Calculated properties

Task: estimate the DD-r2SCAN result for Ga substituting for Ge (GaGe) in argutite (germania) (ground-state structure at each charge state q) (remark: not checked against measurements).
Answer: trace of the relaxation volume tensor for q = -1, EF at the VBM 3.1 Å3, charge-state -1 relaxation volume, Fermi level pinned to the conduction band edge -5.2 Å3, change in formation energy per unit tensile biaxial strain in the (001) plane for charge state -1 with the Fermi level at the valence band maximum -64 meV/% and linear coefficient of E_f(ε) for uniaxial stress in the [100] direction, ε > 0 in tension, charge state -1, εF at the VBM -17 meV/%

Q: What does r2SCAN+rVV10 give for monoclinic (P21/c) HfO2 with Gd on 6.25% of the cation sites and Ta on 6.25% of the cation sites (stress-free, one quasi-random Hf28Gd2Ta2O64 cell)?
A: The CN_eff(Gd) is 6.8, the mean Gd bond length is 2.274 Å, the CN_eff(Hf) is 6.7, the mean Hf bond length is 2.127 Å, the CN_eff(Ta) is 6.6 and the mean Ta bond length is 2.044 Å.

Q: What does r2SCAN on r2SCAN+rVV10 geometries give for a surface O atom (bonded to 3 Al; accepting an H bond from O; 2.9 Å below the adsorbate-free surface's top heavy atom) beside intact adsorbed SiMeCl3 on amorphous Al2O3 with 7.2 OH per nm² (coverage 0.90 per nm²) (remark: one small patch, and a learned potential made the glass; the surface is metastable, as it has a lower form; at best metastable, as a reacted form is lower; a bond of the surface opens)?
A: The ground-state QTAIM charge of O is -1.64 e and the net Bader charge of the core-ionized oxygen atom, core-hole charge included is -0.94 e.

Q: What does r2SCAN+rVV10 give for the reaction CHO2* + H2O → HCOOH + OH* at a full inhibitor layer of HCOOH (bound by HCOOH + OH* → CHO2* + H2O; 4.1 per nm²) on a-SiO2 (4.1 OH/nm²) (supercell area of 1.45 nm²) (remark: this method missed its lab check on layers' densities and losses; one patch of a glass that a learned potential made; the reference surface relaxed to a lower form; the slab has a lower form)?
A: The transition-state energy relative to the adsorbed state is 0.22 eV, the transition-state energy relative to the separated reactants is -0.33 eV, the reaction energy from the separated reactants to the adsorbed products is -0.84 eV, the overall reaction energy, separated reactants to separated products is -0.29 eV and the byproduct desorption energy, E_des is 0.54 eV.

Task: estimate the r2SCAN+rVV10 result for a single Cu adatom on Cu(100) at an O coverage of 0.25 ML (remark: the added element's arrangement is assumed).
Answer: d_min(adatom–Cu) at the lowest-energy adsorption site 2.39 Å, vertical adatom height in the most favourable adsorption site, referenced to the clean surface's outermost atom 0.81 Å, q_Bader at the most stable adsorption site 0.08 e and unsigned Hirshfeld spin moment of the adatom in its ground-state adsorption site 0.00 Bohr magnetons

Q: What does rev-vdW-DF2 give for cyclo[C(CH2CH3)(SiI3)CHCHCHCH]* → cyclo[C(CH2CH3)(SiI2)CHCHCHCH]* + I* on the Si-terminated (111) surface of NiSi2 (remark: this method missed its lab check; the barrier may be too low, as DFT didn't follow the whole path)?
A: The reaction barrier measured from the adsorbed reactant is 0.78 eV and the energy of the activated complex relative to the reactant in the gas phase is -0.31 eV.

Q: What does HSE06-D3(BJ)//r2SCAN+rVV10 give for the reaction Li(CO)* + CO(g) → Li(CO)2* at a top Li atom (originally bonded to 5 F) on LiF(100) (1.18 nm² cell) (remark: not checked against measurements; a state may be metastable)?
A: The energy change on ligand uptake is 1.56 eV.

Task: estimate the PBEsol result for substitutional Sc (ScCo) in hcp cobalt (remark: the same calculation in RPBE missed its lab check).
Answer: relaxation volume 6.8 Å3, slope of the defect formation energy versus biaxial strain in the (001) plane (tensile positive) -127 meV/% and dE_f/dε (uniaxial stress ∥ [100], tensile ε > 0) -37 meV/%

Q: What does HSE06 on r2SCAN geometries give for a Ga atom (neighbours O at 1.79, 1.81, 1.85 and 1.91 Å; nearest metal Zn at 2.78 Å; 3.56 Å from the defect) at an O vacancy (charge +1; the missing O was bonded to 2 Ga and 2 Zn; nearest metals Ga at 1.7 Å, Zn at 2.4 Å, Zn at 2.7 Å, Ga at 2.9 Å and Zn at 3.3 Å) in amorphous gallium-zinc oxide (1:2 Ga:Zn) (remark: a learned potential made the glass; it may ionize in a larger cell; this form is never the stable one in HSE06)?
A: The l = 0 component of the spin population in the atom's PAW augmentation sphere is 0.001 electrons, the p-projected spin density integrated over the atomic PAW sphere is 0.001 electrons and the l = 2 spin population in the atom's PAW augmentation sphere is 0.001 electrons.

Q: What does CCSD(T)//ωB97X-D3(BJ) give for the gas-phase ligand exchange MoOF4 + SiH2Cl2 → MoH(O)F3 + SiHCl2F (remark: not checked against measurements; its basis overbinds saddles with such heavy atoms, so the barrier is probably too low)?
A: The enthalpy of activation at 298 K (singlet pathway, from separated reactants) is 65.9 kJ/mol.

Q: What does harmonic transition-state theory on r2SCAN+rVV10//rev-vdW-DF2 give for dissociation of adsorbed MoCl5 into MoCl4* and Cl* on Si-terminated Mo5Si3(110) (remark: the same calculation in rev-vdW-DF2 missed its lab check on barriers; it probably has a faster way to split)?
A: The lg(k_fwd/s⁻¹) at 200 °C is 11.5, the lg(k_fwd/s⁻¹) at 300 °C is 11.8, the lg(k_fwd/s⁻¹) at 400 °C is 12.0 and the log10 of the fraction of gas-phase collisions with the surface that lead to reaction at 300 °C is 0.0.

Task: estimate the HISS result for interstitial N in β-Ga2O3 (space group C2/m) (net spin 1 μB at charge +4 and 0 μB at charge +3) (remark: the same atoms are lower as another defect; this method missed its lab check).
Answer: trap level Et − Ev (4+/3+) 1.11 eV and trap depth Ec − Et (4+/3+) 4.28 eV

Task: estimate the rev-vdW-DF2 on r2SCAN+rVV10 geometries result for the reaction Si-H + H2O → Si-OH + H2 of one molecule with one Si-H bond in silicon-rich hydrogenated amorphous silicon nitride (SiN:H) with 13% H (modelled as Si52N56H16) (at one 1.49 Å bond picked as typical, with the attacked Si bonded to 1 H, 1 N and 2 Si, and the leaving H to 1 Si) (remark: not checked against measurements; the glass is a bond-switching model).
Answer: energy of the molecular precursor state relative to the gas-phase molecule plus the empty glass -0.68 eV

Task: estimate the r2SCAN result for H in an interstitial position (H_i) in HZO (space group Cmmm, no. 65).
Answer: Bader charge on H for defect charge state q = +1 0.59 e and Bader charge on H for defect charge state q = -1 -0.52 e

Q: What does optB88-vdW//rev-vdW-DF2 give for CH3NC(CH2)NCH* → CH3NCCH2* + HCN* on Ru(10-11) (remark: the same calculation in rev-vdW-DF2 missed its lab check)?
A: The reaction barrier measured from the adsorbed reactant is 0.51 eV.

Q: What does CCSD(T)//ωB97X-D3(BJ) give for gaseous MoBr(CO)2 (name: bromodicarbonylmolybdenum) (remark: not checked against measurements)?
A: The anion vertical electron detachment energy (VEDE) is 2.98 eV.